First-principles data

low-density a-InGaZnO4 (ρ = 5.53 g/cm³), O atom (bonded to 1 In, 1 Ga and 2 Zn; 2.80 Å from the defect) at an O vacancy (charge 0; the missing O was bonded to 2 In and 1 Zn; nearest metals In at 1.6 Å, In at 1.9 Å, Zn at 3.4 Å, Zn at 3.4 Å and Zn at 3.5 Å)
functional: HSE06 on r2SCAN geometries
remark: such values missed their lab check; a learned potential made the glass; the sign means little, as η is near 1
¹⁷O C_Q: -2.01 MHz